Computed values

At the rev-vdW-DF2 level, a neutral native As interstitial in AsLa8S3Te4 (R-3m) (32-atom cell, from the pure elements) (remark: doubtful: it includes the strain energy of another functional's geometry) shows a formation energy of 2.4 eV. According to r²SCAN+SOC, neutral antisite Nb on the Ta sublattice in NbPdTa (P4/nmm) (24-atom cell, from the pure elements) (remark: doubtful: it includes the strain energy of another functional's geometry) has a formation energy of 0.1 eV. At the HSE level, a neutral Ga monovacancy (site 3 of 7) in AsGa7P4Sb2 (Cm) (28-atom cell, from the pure elements) (remark: doubtful: it includes the strain energy of another functional's geometry) shows a formation energy of 3.5 eV. According to HSE06+D3(BJ), a neutral Se vacancy (site 1 of 3) in Ti2Mo2S5Se3 (P3m1) (36-atom cell, from the pure elements) (remark: doubtful: it includes the strain energy of another functional's geometry) has a formation energy of 3.8 eV.